{"compound": "Sr3Ni4Al2", "space_group": "C2/m, #12", "method": "r²SCAN", "imaginary part of the dielectric constant due to interband transitions at 3 eV": 7.9, "imaginary part of the dielectric constant due to interband transitions at 5 eV": 3.1}